First-principles data

- Mo(C6H6)(CO)3* fragmentation step giving Mo(CO)3* + C6H6* on an Mo(110) slab: r2SCAN+rVV10//rev-vdW-DF2 (remark: this method puts whole depositions too far uphill) ΔE_rxn (species adsorbed separately) -0.88 eV
- clean (100) surface of TiN, reaction TiCl4 → TiCl3* + Cl*, in-plane cell area 1.16 nm²: r2SCAN+rVV10 (remark: not checked against measurements; the path was followed in a higher electronic state) reaction energy with the products still adsorbed, referenced to the separated reactants -3.37 eV